{"compound": "product complex of the gas-phase ligand exchange Ni(CH2CHCH2)Cp + AlH3 → NiH(CH2CHCH2) + AlH2Cp", "system": "singlet spin state", "method": "r2SCAN-D4//ωB97X-D3(BJ)", "remark": "not checked against measurements", "ΔH_298 with respect to the isolated reactants [kJ/mol]": -114.5}
{"compound": "pristine Mo(110)", "system": "reaction MoCl5 → MoCl4* + Cl* at a full inhibitor layer of acetone (bound by acetone → C3H5O* + ½ H2; 4.6 per nm²), less one molecule per cell,, supercell area of 1.54 nm²", "method": "r2SCAN+rVV10", "remark": "not checked against measurements; other bonds change too; the inhibitors move aside, over an unknown barrier", "ΔE_rxn (separated reactants → adsorbed products) [eV]": -4.22}
{"compound": "fluorine–zinc neutral-atom pair in isolation", "system": "lowest electronic state located, positive if the negative end points away from Zn", "method": "scalar-relativistic r2SCAN", "dipole moment μ at an interatomic distance of 0.45 Å [D]": 2.09, "dipole moment μ at an interatomic distance of 0.5 Å [D]": 2.52, "dipole moment μ at an interatomic distance of 0.6 Å [D]": 3.38, "dipole moment μ at an interatomic distance of 0.7 Å [D]": 4.36, "dipole moment μ at an interatomic distance of 0.8 Å [D]": -2.09, "dipole moment μ at an interatomic distance of 0.9 Å [D]": -3.13}
{"compound": "GaN", "system": "substitutional zinc on the gallium site (Zn_Ga), charge 0, spin 1/2, about Cs symmetry, nucleus: Zn with 4 N at 1.98 to 2.15 Å, part of the defect, 2.15 Å from the atom with the most spin", "method": "DD-PBE0 on HSE06 geometries", "quadrupole coupling constant of ⁶⁷Zn [MHz]": 36.0, "∫(ρ↑ − ρ↓) dV over the atom's Voronoi cell [electrons]": 0.034}
{"compound": "CH₃NHCH₂* → CH₃NHCH* + H* on Al/Co-terminated CoAl(110)", "method": "harmonic transition-state theory on rev-vdW-DF2", "remark": "this method missed its lab check on barriers", "decadic logarithm of the forward rate coefficient in s⁻¹ at 200 °C": 11.7, "decadic logarithm of the forward rate coefficient in s⁻¹ at 300 °C": 12.0, "decadic logarithm of the forward rate coefficient in s⁻¹ at 400 °C": 12.2, "log10 of the reverse reaction rate per site in s⁻¹ at unit coverages and 300 °C": 7.7}
{"compound": "amorphous Si₃N₄, surface groups: 4.3 NH₂/nm² + 4.3 NH/nm²", "system": "reaction N-H* + Ru(tmm)(CO)3 → N-Ru(CO)3(tmm·H)* (Ru(tmm)(CO)3 = tricarbonyl(trimethylenemethane)ruthenium) at a full inhibitor layer of acetylacetone (enol) (bound by Hacac + NH2* → C5H7O2* + NH3; 3.4 per nm²), 1.16 nm² periodic slab, gas held at 10 Pa", "method": "transition-state theory on HSE06-D3(BJ)//r2SCAN+rVV10", "remark": "not checked against measurements; from a constrained structure, not a true saddle; its edge-sharing tetrahedra may be unusually reactive; one patch of a glass that a learned potential made; the slab has a lower form; with estimated vibrations", "lg(k/s⁻¹) for the reaction starting from the adsorbed state, 250 °C": -27.2}
{"compound": "gaseous NbCl4(hmds)", "system": "hmds: bis(trimethylsilyl)amido", "method": "PBE0-D3(BJ)", "dipole moment of the molecule, μ [D]": 5.42, "ε_HOMO [eV]": -8.04, "calculated HOMO-LUMO energy gap [eV]": 4.53, "ZPVE [kJ/mol]": 619.7, "standard absolute molar entropy, 298 K [J/(mol K)]": 663, "ω of the strongest IR band (harmonic) [cm⁻¹]": 910}
{"compound": "free-standing (101) slab of polar orthorhombic (Pca21) Hf₀.₅Zr₀.₅O₂ with 8 cation layers", "system": "3 OH⁻ attached to the positive polar surface and 3 H⁺ to the negative one per 74 Å², 1×2 in-plane supercell, polar c axis, Hf planes alternating with Zr planes", "method": "LDA on r2SCAN+rVV10 geometries", "remark": "not checked against measurements; sensitive to the arrangement of H", "ΔE_vac (P+ surface minus P− surface) [eV]": 0.87}
{"compound": "Ru(CH₃CH) adsorbate on Ru(101̄5)", "method": "rev-vdW-DF2", "remark": "this method missed its lab check", "formation energy E_f with respect to solid ruthenium and gaseous CH₄ and H₂ [eV]": 1.17}
{"compound": "α-cristobalite SiO₂(101) with a surface fluorine density of 4.9 nm⁻²", "system": "etch step (*O)2SiF2 + CF4(g) → (*O)SiF3 + *OCF3 (CF4 breaking the Si-O back bond; once the site has reacted with 1 HF), in-plane cell area of 1.63 nm²", "method": "HSE06-D3(BJ)//r2SCAN+rVV10", "remark": "not checked against measurements", "energy of adsorption before reaction (negative = favourable) [eV]": -0.14, "relative energy of the product (separated reactants = 0) [eV]": 0.73, "reaction energy from separated reactants to product at the most favorable site found [eV]": 0.22}
{"compound": "amorphous Ta2O5 with 4.7 OH per nm², carrying the product of O-H* + Ru(dmbd)(CO)3 → O-Ru(CO)3(dmbd·H)*", "system": "reaction Ru(CO)3(dmbd·H)* + H2 → RuH(CO)3* + dmbd·H2, supercell area of 1.27 nm²", "method": "optB88-vdW//r2SCAN+rVV10", "remark": "not checked against measurements; one patch of a glass that a learned potential made; the precursor's own reaction is doubtful; the slab has a lower form", "ΔE_rxn (separated reactants → adsorbed products) [eV]": -0.09, "ΔE_rxn (separated reactants → separated products) [eV]": 0.90, "reaction energy from the separated reactants to the separated products, with the surface annealed [eV]": 0.60, "byproduct desorption energy, E_des [eV]": 0.99}
{"compound": "a-HfO₂ with 6.7 F/nm²", "system": "etch step *HfF5 + *O + HF(g) + HF(g) → *HfF5-F + *O-H + HF(g) (HF splitting its H-F bond over HfF5 and O, with a second HF as the proton's relay), at a site where one Hf atom starts bonded to F at 1.89, F at 2.06, F at 2.09, F at 2.15, F at 2.16, O at 1.96 Å, 1.19 nm² cell", "method": "rev-vdW-DF2//r2SCAN+rVV10", "remark": "not checked against measurements; one patch of a glass that a learned potential made; one site of one small amorphous model; the surface is metastable, as it has a lower form", "joint adsorption energy of both molecules prior to reaction, with negative values for bound states [eV]": -1.28, "ΔE_rxn (separated reactants → separated products) [eV]": -0.44, "reaction energy from the separated reactants to the separated products, at the best site found [eV]": -0.67, "energy of the adsorbed product state with respect to the separated reactants [eV]": -1.31}
{"compound": "gas-phase dissociation Si(nPr)Cl⁻ → Si(nPr) + Cl⁻", "method": "ωB97M-V//ωB97X-D3(BJ)", "remark": "not checked against measurements", "dissociation energy at 0 K [eV]": 1.87}
{"compound": "gas-phase reaction SiMe3(NEt2) → SiMe2(NEt2) + Me", "method": "a collision-limit estimate on PBE0-D3(BJ)", "remark": "not checked against measurements", "log10 of the upper-bound first-order rate constant (s⁻¹) in the high-pressure limit at 200 °C": -21.5, "log10 of the upper-bound first-order rate constant (s⁻¹) in the high-pressure limit at 300 °C": -14.5, "log10 of the upper-bound first-order rate constant (s⁻¹) in the high-pressure limit at 400 °C": -9.6}
{"compound": "EtCpH adsorbed on bare Cu(111)", "system": "adsorbed without dissociation, 1.14/nm²", "method": "r2SCAN+rVV10", "remark": "this method missed its lab check", "adsorption energy (negative if bound) [eV]": -1.08}
{"compound": "gaseous GaBr", "system": "name: gallium monobromide", "method": "ωB97M-V//ωB97X-D3(BJ)", "remark": "not checked against measurements", "adiabatic IP [eV]": 9.60, "E(neutral) − E(anion) with both at the neutral equilibrium geometry [eV]": 0.14, "adiabatic electron affinity (AEA) [eV]": 0.28, "VDE of the anion [eV]": 0.39}
{"compound": "TaSi₂", "space_group": "No. 180", "system": "Ta-rich by 0.2 at.%", "method": "r2SCAN + transition-state theory with r2SCAN vibrations", "remark": "this method missed its lab check on diffusion in compounds; a lower path may exist", "local Arrhenius slope −k_B ∂ln D/∂(1/T) at 300 °C for net-transport, non-tracer D of Ta within the basal plane [eV]": 2.48, "log10[D_Ta (cm² s⁻¹)] for net mass transport, not tracer diffusion, at 100 °C, ⊥ c": -37.8, "log10[D_Ta (cm² s⁻¹)] for net mass transport, not tracer diffusion, at 300 °C, ⊥ c": -26.1, "log10[D_Ta (cm² s⁻¹)] for net mass transport, not tracer diffusion, at 400 °C, ⊥ c": -22.8, "frequency factor D_0 for net tantalum transport perpendicular to the c axis (not tracer diffusion) [cm²/s]": 6e-05, "activation volume of the non-tracer, net-transport diffusivity of Ta within the ab plane [atomic volumes]": 0.24}
{"compound": "Ga in place of one Al atom 5.8 Å below the Al-terminated RuAl(100) surface", "method": "rev-vdW-DF2", "height of the gallium atom over the uppermost atoms of the pristine surface [Å]": -5.79, "deviation of the gallium atom from the regular lattice position [Å]": 0.00, "nearest Ga–Ru separation [Å]": 2.58, "nearest Ga–Al separation [Å]": 2.99, "q_Bader(Ga) [e]": 0.42, "greatest distance moved by a host atom [Å]": 0.02}
{"compound": "GaSb", "system": "interstitial hydrogen (Hᵢ) diffusion, path: the lowest for long-range travel, charge +1", "method": "r2SCAN", "remark": "a rival form or path lies close; not checked against measurements", "lowest principal component of the activation elastic dipole tensor, transition state minus the orientation average of the ground state (positive if the crystal expands) [eV]": -3.1, "second-largest eigenvalue of the migration dipole tensor P_sad − ⟨P_gs⟩, ground state averaged over its orientations, positive sign for dilation [eV]": -1.5, "maximum eigenvalue of the elastic dipole difference P_saddle − ⟨P_gs⟩, with ⟨ ⟩ the average over orientations (positive = expansive) [eV]": -0.5}
{"compound": "cubic ScB₁₂", "method": "r2SCAN+rVV10//rev-vdW-DF2", "remark": "not checked against measurements; counts from a magnetic state of an element, which rev-vdW-DF2 finds nonmagnetic", "formation free energy at 200 °C including harmonic vibrational contributions [eV atom⁻¹]": -0.245, "formation free energy at 300 °C including harmonic vibrational contributions [eV atom⁻¹]": -0.247, "formation free energy at 400 °C including harmonic vibrational contributions [eV atom⁻¹]": -0.249}
{"compound": "ReOF₅⁻(g) → ReF₅(g) + O⁻(g)", "method": "ωB97M-V//ωB97X-D3(BJ)", "remark": "not checked against measurements; far from the other functionals", "dissociation energy at 0 K [eV]": 7.79}
{"compound": "wurtzite BeO", "system": "substitutional magnesium on the beryllium site (Mg_Be), neutral, defect concentration 1 × 10²⁰ cm⁻³", "method": "PBEsol (partly with r2SCAN force constants) + T-matrix and Boltzmann transport", "remark": "the same calculation in r2SCAN missed its lab check", "κ_L (⊥ c, 300 K) [W/mK]": 205, "c-axis lattice thermal conductivity κ_L at 300 K [W/mK]": 215}
{"compound": "2H-MoS₂ (P63/mmc) doped on the Mo site to V/(V + Mo) = 12.5% (2.3×10²¹ cm⁻³)", "system": "neutral dopants periodically arranged in the layered bulk, cell fixed to the undoped r2SCAN+rVV10 one, spin-orbit interaction omitted", "method": "HSE06 on r2SCAN+rVV10 geometries", "remark": "not checked against measurements", "centroid of the V d resonance in the conduction band with respect to the VBM [eV]": 2.05, "conduction-band V d-level bottom (VBM set to zero) [eV]": 1.82, "energy above the valence band edge of the top of the V d level in the conduction band [eV]": 2.56, "fractional occupation of the V d level in the conduction band [%]": 0.0, "degree of localisation on V of the V d level in the conduction band [%]": 37}
{"compound": "amorphous ternary oxide containing gallium and zinc in a mole ratio of 1 to 5", "system": "Zn atom (bonded to 5 O; 3.81 Å from the defect) at an O vacancy holding one H (charge +1; as H on metal; the missing O was bonded to 1 Ga and 2 Zn; nearest metals Ga at 1.9 Å, Zn at 2.0 Å, Zn at 2.6 Å, Zn at 2.8 Å and Zn at 2.9 Å)", "method": "r2SCAN", "remark": "not checked against measurements; a learned potential made the glass; includes a lasting rearrangement of the glass; without the cell's charged background, about 0.2 eV higher per unit of positive charge; with the core hole its sign may differ", "initial-state Zn 1s core-level shift (CLS) from the mean Zn binding energy in the defect-free film [eV]": -0.05, "initial-state chemical shift of the Zn 1s XPS binding energy from the same atom's defect-free value [eV]": 0.21}